Simulation summary

crystal  system  functional  remark  energy relative to AbC AbbA stacking [meV per unit cell]  interlayer gap Δz between the interfacial atomic planes [angstrom]
bilayer of GaSe-type Ga2SSe (S-Ga-Ga-Se from the bottom) on PtSe2 midway between AbC AbbA and AbC BccB stacking  site letters run upward, cations lowercase and anions uppercase, layers constrained to equal in-plane lattice constants  optB86b-vdW  not checked against measurements; sensitive to the choice of valence shells  21.88  3.185